DFT results

crystal; space group; system; theory; remark; result
CuAl2; I4/mcm; randomly placed In atoms on Al sites, 24.8 per 100 lattice sites, or 37% of the Al sites; r2SCAN on PBEsol geometries; -; "approximate relative contribution of copper to the PDOS at EF 38 %; approximate relative contribution of aluminum to the PDOS at EF 20 %; approximate relative contribution of indium to the PDOS at EF 42 %"
bare Rh(111); -; "surface Rh atom (bonded to 9 Rh, and to W of the adsorbate; 0.2 Å above the adsorbate-free surface's top heavy atom) beside the adsorbed product of the step WF6 → WF5* + F*, coverage 1.01 per nm²"; RPBE ΔSCF on r2SCAN+rVV10 geometries; "its lab check passed, but had no case like this; the product may have lower forms"; "Rh 3d5/2 core-level binding energy relative to EF (calibrated against one experimental peak) 307.41 eV; ΔBE(Rh 3d5/2) vs. the substrate peak 0.19 eV"